Simulation summary

(100)-oriented RhLaSi2 surface (P2_1/m), 8.8 Å thick film | r2SCAN+SOC (remark: doubtful: it includes the strain energy of another functional's geometry) | surface energy: 1.3 J/m²
Sn2Hf2S3Se5 (P3m1), neutral vacant hafnium site (Va_Hf) (next to 6 Se), 36 atoms per supercell, pure elements as reference | revTPSS (remark: doubtful: it includes the strain energy of another functional's geometry) | defect formation energy: 7.4 eV
AgY3Mg2 (P4/mmm) | HSE06 hybrid DFT | computed band gap: 0.0 eV
Hf2Zr2S3Se5 (P1), As substituting for Se (site 4 of 5), 1 in 10 | r2SCAN+D3(BJ) | lattice constant a: 3.703 Å | lattice constant b: 6.436 Å | lattice constant c: 12.67 Å | mean distance from the doped site to its 3 nearest neighbours: 2.664 Å | change in volume per atom: -1.071 %